{"compound": "cubic Pt7Cu", "space_group": "#225", "method": "hybrid DFT (HSE06)", "softest optical mode frequency at q = 0 (negative if unstable) [cm-1]": 89.12}